Sr2GeO4 (strontium orthogermanate) in I4/mmm, no. 139 / r2SCAN0 / calculated largest energy gap near the Fermi level 5.795 eV / calculated electronic gap between occupied and empty levels 5.795 eV